We ran r2SCAN meta-GGA on Sr3CaZn4 (P4/mmm) and found that its ρλ along the worst axis is 18.1 ×10⁻¹⁶ Ω m².

When Lu3Os (Pnma) is calculated with r2SCAN meta-GGA, the ρλ along the worst axis is 40.2 ×10⁻¹⁶ Ω m².

We ran r2SCAN meta-GGA on YFe2Ga (Pmma) and found that its ρλ along the worst axis is 21.4 ×10⁻¹⁶ Ω m² and its spin polarization P of the electric current is 60 %.

When Fe2Ni3Ir2 (C2/m) is calculated with r2SCAN meta-GGA, the ρλ along the worst axis is 14.0 ×10⁻¹⁶ Ω m² and the spin polarization P of the electric current is 31 %.